Computed values

PBE+D4 predicts that CsCl-type CsAu in Pm-3m (remark: without LO-TO splitting) has an ω_max(Γ) of 57 cm-1.